| Formula | System | Functional | Remark | Nuclear quadrupole coupling constant C_Q of ¹⁷O [MHz] | Asymmetry parameter η of the electric field gradient tensor |
|---|---|---|---|---|---|
| amorphous InGaZnO4 | O atom (bonded to 1 In, 1 Ga and 1 Zn; to 1 In, 1 Ga and 2 Zn without the defect; 3.61 Å from the defect) at an O vacancy holding two H (charge 0; as one H on metal and a hydroxyl; the missing O was bonded to 3 In; nearest metals In at 2.0 Å, In at 2.1 Å, In at 2.3 Å, Zn at 3.0 Å and Zn at 3.2 Å) | r2SCAN | such values missed their lab check; a learned potential made the glass; it may ionize in a larger cell; includes a lasting rearrangement of the glass | 5.77 | 0.40 |